Calculations on an O atom (neighbours Ga at 1.82 Å (which has 4 O), Ga at 1.93 Å (4 O), In at 2.08 Å (5 O); 2.7 Å from the defect) at an O vacancy (charge +2; the missing O was bonded to 2 In and 1 Ga; nearest metals In at 2.0 Å, In at 2.4 Å, Ga at 2.6 Å, Ga at 3.0 Å and Ga at 3.4 Å) in amorphous phase of In-Ga-Zn-O with 3:2:1 cation stoichiometry with r2SCAN meta-GGA (remark: not checked against measurements; a learned potential made the glass; without the cell's charged background, about 0.2 eV higher per unit of positive charge; with the core hole its sign may differ) yield an initial-state O 1s core-level shift (CLS) from the mean O binding energy in the defect-free film of 0.56 eV and an initial-state O 1s core-level binding energy shift relative to the same atom in the defect-free structure of 0.35 eV.

With r2SCAN+rVV10//rev-vdW-DF2, we obtain for the reaction Al(N(CH3)2)3* → Al(N(CH3)2)2* + N(CH3)2* on Al-terminated Al3Ta(110) (remark: this method puts whole depositions too far uphill) a reaction energy at infinite separation of the adsorbed species of -0.01 eV.

With PBE0-D3(BJ), we obtain for the gas-phase reaction InCl2(NC4H8) → InCl2 + NC4H8 (NC4H8: pyrrolidino) (remark: not checked against measurements) an enthalpy of bond dissociation at 298 K of 207.3 kJ mol⁻¹ and a ΔrS(298 K, 1 bar) of 176 J/(mol K).

Calculations on the (Mg_Hf–H_i) defect complex in monoclinic hafnium dioxide (lowest-energy configuration for each charge state) with DD-r2SCAN (remark: the pair may not be bound; not checked against measurements) yield a lowest principal elastic dipole moment at charge -3 and EF = Ev (positive sign: defect expands the lattice) of -1.5 eV, a median eigenvalue of Pij for q = -3 and EF = Ev (positive = lattice expansion) of 5.8 eV and a P_max(q = -3, EF = E_VBM), largest eigenvalue of the elastic dipole tensor (positive = expansion) of 20.0 eV.

Calculations on aluminum replacing nickel at a Σ9 (221)/[1-10] symmetrical tilt grain boundary in NiAl with the CsCl structure (with 1.35 solute atoms per square nanometre) with LAK + Landauer transport (remark: the same calculation in r2SCAN missed its lab check on pure metals' clean boundaries; a lower structure may exist; may not be converged) yield an excess specific resistance relative to the clean boundary of -0.050 fΩ m², an AR of 1.13 fΩ m², an average electron reflection coefficient of 54.5 % and a Landauer G/A of 0.4815 ×10¹⁵ S/m².

Calculations on tetragonal Ru2YSi2 (space group I4/mmm, no. 139) (after r2SCAN structural relaxation) with r2SCAN + Boltzmann transport with a constant mean free path (remark: this method missed its lab check) yield an apparent carrier conc. n_Hall at 295 K (from magnitude of avg. RH) of 3.63 ×10²² cm⁻³ and a μH(295 K) per nm of mean free path of 1.28 cm2/V·s.

Calculations on the (Ga_Si–P_Si) defect complex in alpha-quartz silicon dioxide (charge state 0, C1 symmetry) with RPBE at r2SCAN's lattice yield an average distance between the defect P atom and 4 neighboring O atoms of 1.552 Å.

Calculations on Au migration by the vacancy mechanism in rock-salt TiN (space group Fm-3m) (path: the lowest for long-range travel, on Ti's site, paired with a vacancy of Ti) with DFT (PBEsol) (remark: not checked against measurements) yield a barrier height for migration of 4.11 eV, a pressure derivative of the migration barrier, dE_m/dP of 4.8 Å^3, a rate of change of the diffusion barrier with equibiaxial tensile strain in the (001) plane, lowest value over orientations of -176 meV/%, a dE_m/dε for in-plane biaxial strain, (001) plane (ε > 0 in tension, max. over orientations) of -126 meV/%, a lowest (signed) strain coefficient of the migration energy among orientations, under uniaxial tension along [100] of -73 meV/% and a maximum strain derivative of the migration barrier over orientations, uniaxial stress along [100] (tensile strain positive) of -31 meV/%.